r2SCAN predicts that neutral Cu at an interstitial site in BaRuSbO6 (No. 149) (supercell size: 27 atoms, reference: pure elements) has a defect formation energy of 0.29 eV.
MS-B86bl gives neutral O at an interstitial site in Hf3Ta2NbC6 (No. 2) (supercell size: 24 atoms, reference: pure elements) (remark: doubtful: it includes the strain energy of another functional's geometry) a defect formation energy of 2.14 eV.
HSE06 gives a neutral Sn-on-Ca antisite defect in Ca2MgPt4Sn3 (No. 115) (supercell size: 30 atoms, reference: pure elements) (remark: doubtful: it includes the strain energy of another functional's geometry) a defect formation energy of 2.45 eV.
r2SCAN predicts that a neutral O interstitial in Hf3Pd4 (R-3) (28-atom cell, Hf-rich) (remark: doubtful) has a defect formation energy of -3.36 eV.
PBEsol predicts that neutral H at an interstitial site in RbTlC2O6 (No. 148) (supercell size: 30 atoms, reference: pure elements) has a defect formation energy of -0.06 eV.
PET-OMat-S (machine-learned potential) predicts that a neutral vacancy on the N sublattice in CaAsN (No. 11) (supercell size: 48 atoms, reference: pure elements) has a defect formation energy of 0.40 eV.
PET-MAD-S 1.6 (machine-learned potential) gives a neutral vacancy on the Nb sublattice in YNbNi2Sn2 (No. 160) (supercell size: 24 atoms, reference: pure elements) a defect formation energy of 2.71 eV.
r2SCAN gives a neutral vacancy on the Zn sublattice (site 5 of 6) in MgZn6O7 (No. 160) (supercell size: 42 atoms, reference: pure elements) a defect formation energy of 6.10 eV.